tetragonal Cr₂As [P4/nmm], Mn-on-Cr substitution (MnCr) (9-fold site), substituted fraction x = 1/16 / PBEsol+DMFT / largest persistent d-electron local moment in the paramagnet: 3.665 Bohr magnetons / highest instantaneous on-site magnetic moment of the d electrons: 3.887 Bohr magnetons
tetragonal Ti₂Mn₂Ir₂ZnAl [P4̄m2], neutral Al vacancy defect (VAl), 32-atom supercell / PBEsol+DMFT / largest persistent d-electron local moment in the paramagnet: 3.235 Bohr magnetons / highest instantaneous on-site magnetic moment of the d electrons: 3.453 Bohr magnetons
cubic HfCoNi₄ [F4̄3m], neutral Co vacancy defect (VCo), 24-atom supercell / PBEsol+DMFT / largest persistent d-electron local moment in the paramagnet: 1.551 Bohr magnetons / highest instantaneous on-site magnetic moment of the d electrons: 1.821 Bohr magnetons
CoRh2SeS3 [R-3m] / PBEsol+DMFT / largest persistent d-electron local moment in the paramagnet: 0.530 Bohr magnetons / highest instantaneous on-site magnetic moment of the d electrons: 1.572 Bohr magnetons / effective mass enhancement: 1.422
Sc2CoSi2 [P4/mbm], (100) surface, 6.1 Å film / PBEsol+DMFT / largest persistent d-electron local moment in the paramagnet: 0.165 Bohr magnetons / highest instantaneous on-site magnetic moment of the d electrons: 1.387 Bohr magnetons / effective mass enhancement: 1.106
Ti3In [Pmmn], (001) surface, 10.5 Å film / PBEsol+DMFT / largest persistent d-electron local moment in the paramagnet: 0.390 Bohr magnetons / highest instantaneous on-site magnetic moment of the d electrons: 1.760 Bohr magnetons / effective mass enhancement: 1.336
orthorhombic HgO, Fe-on-Hg substitution (FeHg), substituted fraction x = 1/16 / PBEsol+DMFT / largest persistent d-electron local moment in the paramagnet: 4.713 Bohr magnetons / highest instantaneous on-site magnetic moment of the d electrons: 4.742 Bohr magnetons
tetragonal Y₂CrAgC [P4/mmm], neutral Ag vacancy defect (VAg), 30-atom supercell / PBEsol+DMFT / largest persistent d-electron local moment in the paramagnet: 2.617 Bohr magnetons / highest instantaneous on-site magnetic moment of the d electrons: 3.048 Bohr magnetons
orthorhombic NiZnGeO₄ [Cmcm], F-on-O substitution (FO) (3-fold site), 4.17% F doping / PBEsol+DMFT (remark: not the ground state) / largest persistent d-electron local moment in the paramagnet: 1.906 Bohr magnetons / highest instantaneous on-site magnetic moment of the d electrons: 1.932 Bohr magnetons
tetragonal RhCo₄ (001) [I4/mmm], slab thickness = 8.7 Å / PBEsol+DMFT / largest persistent d-electron local moment in the paramagnet: 1.495 Bohr magnetons / highest instantaneous on-site magnetic moment of the d electrons: 1.831 Bohr magnetons / effective mass enhancement: 4.299
tetragonal Ni₅GeS₂ [I4/mmm], 2D sheet, 1 layer thick / PBEsol+DMFT / largest persistent d-electron local moment in the paramagnet: 0.105 Bohr magnetons / highest instantaneous on-site magnetic moment of the d electrons: 1.037 Bohr magnetons / effective mass enhancement: 1.386
hexagonal TiGe₂ [P6₂22] / PBEsol+DMFT / largest persistent d-electron local moment in the paramagnet: 0.110 Bohr magnetons / highest instantaneous on-site magnetic moment of the d electrons: 1.639 Bohr magnetons / effective mass enhancement: 1.121